Calculated properties

Within GGA-PBEsol, Sr2RuFeO6 (C2/m) is found to have a total magnetic moment per atom of 0.6 Bohr magnetons per atom.